At the r2SCAN level, Fe$_4$Ir$_3$Ni in C2/m (remark: not the ground state) shows a mean density of states in a window of roughly ±0.4 eV centred on E$_F$ of 1.061 states/eV per atom, a spin polarization ratio near the Fermi energy of -2.80 % and a maximum spin magnetic moment on a single atom of 2.838 μB. At the PBEsol level, a (001) thin film of La$_2$Rh$_2$Zn (about 12 Å thick, orientation given in the ordered crystal's axes, with cobalt in place of the outermost rhodium) shows an average distance from each atom to its closest neighbor of 2.494 Å, a z$_{max}$ − z$_{min}$ of the atomic positions of 10.18 Å and a nearest-neighbour distance from a substitution site to the rest of the slab of 2.211 Å. According to HSE06, the (110) surface of TiNiCuAl in F-43m (6.2 Å film) has a theoretical VBM–CBM gap of 0.00 eV. At the HISS+SOC level, Cs2RbScF6 in Fm-3m shows a theoretical VBM–CBM gap of 9.73 eV. According to HSE06, Nb at the Hf position in HfNiP in Pnma (1 of 8 replaced) has a mean density of states in a window of roughly ±0.4 eV centred on E$_F$ of 0.322 states/eV per atom. At the MACE-MPA-0 (machine-learned potential) level, V$_8$W in I4/mmm shows a formation energy from the elements of -0.02 eV per atom. According to HSE06, a neutral Au vacancy in AuCdCsSe$_2$ in C2/m (30-atom supercell, elemental reference states) (remark: doubtful: it includes the strain energy of another functional's geometry) has a defect formation enthalpy ΔH$_f$ of 1.73 eV. According to HSE06, a (001) thin film of NiSiW (about 10 Å thick, orientation given in the ordered crystal's axes, with molybdenum in place of the outermost tungsten) has a mean density of states in a window of roughly ±0.2 eV centred on E$_F$ of 0.416 states/eV per atom.